At the LAK with a full core hole on r²SCAN geometries level, an O atom (neighbours Zn at 1.86 Å (which has 2 O), Zn at 1.90 Å (4 O), Zn at 2.05 Å (4 O), Zn at 2.10 Å (4 O); 2.67 Å from the defect) at an O vacancy (charge 0; the missing O was bonded to 1 Ga and 3 Zn; nearest metals Zn at 1.4 Å, Ga at 1.7 Å, Zn at 2.5 Å, Zn at 2.7 Å and Zn at 2.8 Å) in amorphous Ga-Zn-O with Ga:Zn = 1:2 (broadened by 1 eV, energy scale aligned to the experimental peak of ZnO) (remark: not checked against measurements; a learned potential made the glass) shows an O K-edge XANES peak height (absolute cross section, peak 1 of 3) of 0.97 Mb, an O K-edge absorption cross section at the 2nd of 3 peaks of 0.92 Mb and an oxygen K-edge X-ray absorption cross section at peak 3 of 3 of 0.45 Mb.
At the r²SCAN with half a core hole level, an O atom (neighbours Zn at 1.94 Å (which has 4 O), Zn at 1.94 Å (5 O), Zn at 2.10 Å (4 O), In at 2.19 Å (6 O)) in amorphous In-Ga-Zn oxide (In:Ga:Zn = 2:1:3) (defect-free, quenched sample 6, 1 eV broadening, energy scale calibrated to ZnO's measured peak) (remark: not checked against measurements; a learned potential made the glass) shows an O K-edge XANES peak height (absolute cross section, peak 1 of 4) of 0.81 Mb, an O K-edge absorption cross section at the 2nd of 4 peaks of 1.12 Mb, an oxygen K-edge X-ray absorption cross section at peak 3 of 4 of 1.07 Mb and an O K-edge absorption cross section at the 4th of 4 peaks of 0.57 Mb.
At the r²SCAN with half a core hole level, the mean spectrum of 64 random O atoms in amorphous InGaZnO4 of low density (5.24 g/cm³) (defect-free, 1 eV broadening, energy scale calibrated to ZnO's measured peak) (remark: not checked against measurements; a learned potential made the glass) shows an O K-edge peak absorption cross section (single peak) of 1.00 Mb.
At the LAK with a full core hole on r²SCAN geometries level, an O atom (neighbours In at 2.00 Å (which has 4 O), In at 2.03 Å (5 O), In at 2.19 Å (5 O); 3.04 Å from the defect) at an O vacancy (charge +2; the missing O was bonded to 1 In and 2 Zn; nearest metals In at 2.4 Å, Zn at 2.4 Å, Zn at 2.7 Å, In at 3.6 Å and In at 3.7 Å) in amorphous In-Zn-O with In:Zn = 5:1 (broadened by 1 eV, energy scale aligned to the experimental peak of ZnO) (remark: not checked against measurements; a learned potential made the glass) shows an O K-edge XANES peak height (absolute cross section, peak 1 of 3) of 0.76 Mb, an O K-edge absorption cross section at the 2nd of 3 peaks of 0.52 Mb and an oxygen K-edge X-ray absorption cross section at peak 3 of 3 of 0.39 Mb.
According to r²SCAN with a full core hole, an O atom (neighbours Ga at 1.83 Å (which has 5 O), Ga at 1.92 Å (5 O), In at 2.16 Å (6 O)) in amorphous In-Ga-O with In:Ga = 1:5 (melt-quench model no. 4, without defects, 1 eV smearing, energy calibration from the experimental ZnO peak position) (remark: not checked against measurements; a learned potential made the glass) has an O K-edge XANES peak height (absolute cross section, peak 1 of 2) of 1.34 Mb and an O K-edge absorption cross section at the 2nd of 2 peaks of 0.76 Mb.
At the LAK with a full core hole on r²SCAN geometries level, an O atom (neighbours Ga at 2.01 Å (which has 5 O), In at 2.14 Å (5 O), In at 2.15 Å (6 O), In at 2.37 Å (6 O)) in amorphous In-Ga-O with In:Ga = 2:1 (melt-quench model no. 4, without defects, 1 eV smearing, energy calibration from the experimental ZnO peak position) (remark: not checked against measurements; a learned potential made the glass) shows an O K-edge XANES peak height (absolute cross section, peak 1 of 3) of 1.10 Mb, an O K-edge absorption cross section at the 2nd of 3 peaks of 0.60 Mb and an oxygen K-edge X-ray absorption cross section at peak 3 of 3 of 0.76 Mb.
According to LAK with a full core hole on r²SCAN geometries, an O atom (neighbours Zn at 1.88 Å (which has 3 O), In at 2.06 Å (4 O), In at 2.12 Å (5 O); 2.43 Å from the defect) at an O vacancy (charge +2; the missing O was bonded to 3 In and 1 Ga; nearest metals In at 2.4 Å, In at 2.5 Å, Ga at 2.6 Å, In at 2.8 Å and Zn at 3.4 Å) in a-In–Ga–Zn–O with cation ratio In:Ga:Zn = 5:1:6 (broadened by 1 eV, energy scale aligned to the experimental peak of ZnO) (remark: not checked against measurements; a learned potential made the glass) has an O K-edge XANES peak height (absolute cross section, peak 1 of 5) of 1.01 Mb, an O K-edge absorption cross section at the 2nd of 5 peaks of 0.61 Mb, an oxygen K-edge X-ray absorption cross section at peak 3 of 5 of 0.61 Mb, an O K-edge absorption cross section at the 4th of 5 peaks of 0.40 Mb and an O K-edge absorption cross section at the 5th of 5 peaks of 0.46 Mb.
At the r²SCAN with half a core hole level, an O atom (of a hydroxyl; neighbours In at 2.12 Å (which has 6 O), In at 2.14 Å (6 O); H at 0.978 Å; 0.98 Å from the defect) at interstitial H (charge +1; as a hydroxyl; nearest metals Zn at 2.3 Å, In at 2.5 Å, In at 2.6 Å, In at 2.8 Å and In at 2.9 Å) in amorphous In-Zn oxide (In:Zn = 1:2) (1 eV broadening, energy scale calibrated to ZnO's measured peak) (remark: not checked against measurements; a learned potential made the glass) shows an O K-edge XANES peak height (absolute cross section, peak 1 of 2) of 0.62 Mb and an O K-edge absorption cross section at the 2nd of 2 peaks of 1.44 Mb.
At the LAK with a full core hole on r²SCAN geometries level, an O atom (neighbours Zn at 1.88 Å (which has 4 O), Zn at 1.92 Å (4 O), In at 2.09 Å (5 O)) in amorphous In-Zn-O with In:Zn = 1:5 (melt-quench model no. 1, without defects, 1 eV smearing, energy calibration from the experimental ZnO peak position) (remark: not checked against measurements; a learned potential made the glass) shows an O K-edge XANES peak height (absolute cross section, peak 1 of 5) of 0.83 Mb, an O K-edge absorption cross section at the 2nd of 5 peaks of 0.68 Mb, an oxygen K-edge X-ray absorption cross section at peak 3 of 5 of 0.55 Mb, an O K-edge absorption cross section at the 4th of 5 peaks of 0.41 Mb and an O K-edge absorption cross section at the 5th of 5 peaks of 0.44 Mb.
According to r²SCAN with a full core hole, the mean spectrum of 8 random O atoms in a-In–Ga–Zn–O with cation ratio In:Ga:Zn = 2:2:1 (melt-quench model no. 5, without defects, 1 eV smearing, energy calibration from the experimental ZnO peak position) (remark: not checked against measurements; a learned potential made the glass) has an O K-edge peak absorption cross section (single peak) of 1.01 Mb.
According to r²SCAN with half a core hole, an O atom (neighbours In at 2.04 Å (which has 4 O), In at 2.12 Å (5 O), In at 2.21 Å (6 O), In at 2.35 Å (6 O)) in amorphous In-Ga-Zn oxide (In:Ga:Zn = 2:1:1) (defect-free, quenched sample 6, 1 eV broadening, energy scale calibrated to ZnO's measured peak) (remark: not checked against measurements; a learned potential made the glass) has an O K-edge XANES peak height (absolute cross section, peak 1 of 2) of 0.88 Mb and an O K-edge absorption cross section at the 2nd of 2 peaks of 1.19 Mb.
According to r²SCAN with half a core hole, an O atom (neighbours Zn at 2.08 Å (which has 5 O), In at 2.11 Å (6 O), In at 2.11 Å (5 O), In at 2.50 Å (6 O)) in amorphous In-Zn-O with In:Zn = 2:1 (melt-quench model no. 5, without defects, 1 eV smearing, energy calibration from the experimental ZnO peak position) (remark: not checked against measurements; a learned potential made the glass) has an O K-edge XANES peak height (absolute cross section, peak 1 of 3) of 1.27 Mb, an O K-edge absorption cross section at the 2nd of 3 peaks of 1.07 Mb and an oxygen K-edge X-ray absorption cross section at peak 3 of 3 of 0.75 Mb.